DFT results

AlN, nearest-neighbor Si_Al–Ti_Al pair, charge +1, spin 1/2, about C1 symmetry, nucleus: Ti with 4 N at 1.95 to 2.06 Å, part of the defect and with the most spin by r2SCAN on HSE06 geometries (remark: not checked against measurements) → e²qQ/h of ⁴⁷Ti 30.7 MHz
CH3CH(CH3)NCHCH3 adsorbed on Al/Cu-terminated θ-CuAl2(101) by r2SCAN+rVV10//rev-vdW-DF2 (remark: the same calculation in rev-vdW-DF2 missed its lab check) → adsorption energy E_ads (negative = bound) -1.43 eV, energy of formation from CH4(g), NH3(g) and H2(g) 3.70 eV
amorphous Ga-Zn oxide (Ga:Zn = 1:2), Zn atom (bonded to 4 O; 2.52 Å from the defect) at an O vacancy holding two H (charge +2; as one H on metal and a hydroxyl; the missing O was bonded to 1 Ga and 3 Zn; nearest metals Ga at 1.7 Å, Zn at 2.1 Å, Zn at 2.3 Å, Zn at 2.9 Å and Ga at 3.4 Å) by r²SCAN (remark: not checked against measurements; a learned potential made the glass; without the cell's charged background, about 0.2 eV higher per unit of positive charge; with the core hole its sign may differ) → initial-state Zn 1s binding energy relative to the average for zinc in the defect-free film 0.74 eV, initial-state zinc 1s core-electron binding energy minus that of the same atom without the defect 0.96 eV
a-InGaZnO (In:Ga:Zn = 2:3:1), Ga atom (bonded to 5 O; 3.55 Å from the defect) at an O vacancy (charge +2; the missing O was bonded to 1 In and 2 Ga; nearest metals Ga at 2.4 Å, In at 2.5 Å, Ga at 3.4 Å, In at 3.4 Å and Ga at 3.4 Å) by r²SCAN (remark: such values missed their lab check; a learned potential made the glass; includes a lasting rearrangement of the glass; the sign means little, as η is near 1) → ⁷¹Ga quadrupolar coupling constant C_Q 12.7 MHz, η_Q 0.97
lone Al adatom on stepped Pt(111) at the B step (triangular microfacet) by transition-state theory on r2SCAN+rVV10 with PBEsol's prefactor (remark: this method missed its lab check on barriers; the slab's magnetism may be an artefact) → step-edge diffusion hop rate per path along the lower side of the step at 25 °C 2.6e+08 s⁻¹, step-edge diffusion hop rate per path along the lower side of the step at 100 °C 1.7e+09 s⁻¹, step-edge diffusion hop rate per path along the lower side of the step at 250 °C 1.5e+10 s⁻¹, step-edge diffusion hop rate per path along the lower side of the step at 400 °C 4.9e+10 s⁻¹
amorphous In-Ga oxide (In:Ga = 1:1), O atom (bonded to 3 In; 3.40 Å from the defect) at an O vacancy (charge +2; the missing O was bonded to 3 In and 1 Ga; nearest metals In at 2.3 Å, Ga at 2.4 Å, In at 2.6 Å, In at 2.8 Å and In at 3.8 Å) by r²SCAN (remark: such values missed their lab check; a learned potential made the glass) → C_Q (e²qQ/h) of ¹⁷O 3.85 MHz, η_Q 0.50
monoclinic Ga2O3, Sr_Ga center, octahedral Ga position, defect charge -1, N_defect = 1 x 10^20 cm^-3, carrier scattering of phonons omitted by r2SCAN + T-matrix and Boltzmann transport (remark: this method missed its lab check on dopants that give free carriers; the defect's scattering is probably a little low; the longest shear waves are probably too slow) → average phonon-defect scattering rate at 1 THz due to force-constant changes only 0.69 ns⁻¹
Co(EtCp)2 adsorbed on Co/Si-terminated CoSi2(110) by optB88-vdW//rev-vdW-DF2 (remark: the same calculation in rev-vdW-DF2 missed its lab check on binding energies) → Gibbs adsorption energy within the harmonic approximation at 200 °C and 10 Pa -0.33 eV, Gibbs adsorption energy within the harmonic approximation at 300 °C and 10 Pa -0.03 eV, Gibbs adsorption energy within the harmonic approximation at 400 °C and 10 Pa 0.28 eV
HfZrO4 (Pc), Si on Hf's site, net spin 1 μB at charge -1 and 0 μB at charge -2 by HSE06 → (-2/-1) thermodynamic transition level above the valence band edge 4.96 eV, (-2/-1) thermodynamic transition level below the conduction band edge 0.66 eV
Nb_Ti defect at a depth of 1.0 Å in Si-terminated C49-TiSi2(021), axis setting a < c < b by rev-vdW-DF2 (remark: this method missed its lab check on pure metals; the real surface would probably be partly covered by its own adatoms) → substitutional formation energy E_form (Nb supplied by solid niobium, Ti removed to solid titanium) 0.27 eV, energy of the impurity at this site relative to the same kind of site 4.5 Å deep (negative means more stable here) -0.04 eV
Nb4N3 (I4/mmm), Fe migration by the vacancy mechanism, on Nb's site, paired with a vacancy of Nb by RPBE on r2SCAN geometries (remark: not checked against measurements) → solute–vacancy binding enthalpy at 0 K (positive when the pair is bound) 0.05 eV
sigma-9 (221)[1-10] symmetric tilt grain boundary in bcc Mo containing Au, solute swapped for a Mo atom 2.3 Å from the plane of the boundary, one per 0.89 nm² of boundary area by r²SCAN (remark: this method missed its lab check) → segregation energy from substitutional solution in bulk molybdenum (negative when the solute is bound) -1.00 eV
monolayer hexagonal BN (h-BN), freestanding, one impact of a neutral 25 eV Ar atom, along the surface normal, projectile path 0.71 Å from B and 0.73 Å from N, each at the top of the surface, 0 K slab, depths from the highest atom of the host, negative above it by r2SCAN molecular dynamics (remark: one trajectory, not a mean) → distance of the incident particle from the nearest target atom 1.2 fs into the simulation 3.49 Å, distance of the incident particle from the nearest target atom 7.1 fs into the simulation 2.86 Å, distance of the incident particle from the nearest target atom 13 fs into the simulation 2.25 Å, distance of the incident particle from the nearest target atom 20.4 fs into the simulation 1.66 Å, distance of the incident particle from the nearest target atom 24.6 fs into the simulation 1.49 Å, distance of the incident particle from the nearest target atom 42.6 fs into the simulation 2.33 Å
α-cristobalite SiO2(101) with 4.9 Q³ silanols/nm², surface O atom (bonded to Si, and to Mn of the adsorbate; 0.4 Å below the adsorbate-free surface's top heavy atom) beside the adsorbed product of the step O-Mn(EtCp)* + HCOOH → O-Mn(O2CH)* + EtCpH (earlier: Mn(EtCp)2 binds at O-H and loses EtCp as EtCpH), at a coverage of 0.61/nm² by PBEsol ΔSCF on r2SCAN+rVV10 geometries (remark: its lab check passed, but had no case like this; the product may have lower forms) → O 1s BE (vs. E_vac of the adsorbate-free surface, one-point calibration to experiment) 536.20 eV, E_B(O 1s) − E_B(substrate O 1s) -1.74 eV
glassy ZnSnO3, reaction Zn-O + H2O → Zn-OH + H-O of one molecule with one Zn-O bond, at a representative 2.06 Å Zn–O bond, with the attacked Zn coordinated by 5 O, and the leaving O by 2 Sn and 2 Zn at 104°, 109° and 110° to that bond by r2SCAN on r2SCAN+rVV10 geometries (remark: barely checked against measurements; a learned potential made the glass; other bonds change too; probably about 0.2 eV too low, to judge by coupled cluster on molecules; the search is unsure in glasses with a metal; the highest of 2 saddles; the H passes by way of another atom; the energy may include a settling of the glass; a higher saddle may lie on the way) → reaction barrier measured from the free molecule and the empty glass 1.53 eV
a-InGaZnO (In:Ga:Zn = 4:1:1), O atom (bonded to 2 In and 2 Zn; 3.90 Å from the defect) at an O vacancy holding one H (charge -1; as H on metal; the missing O was bonded to 1 In and 2 Ga; nearest metals Ga at 1.6 Å, In at 1.7 Å, Ga at 2.1 Å, In at 3.5 Å and In at 3.6 Å) by LAK on r2SCAN geometries (remark: such values missed their lab check; a learned potential made the glass; it may ionize in a larger cell; metals trap two of the electrons, and in HSE06 such forms are almost never as stable as charge +1; the sign means little, as η is near 1) → C_Q (e²qQ/h) of ¹⁷O -1.20 MHz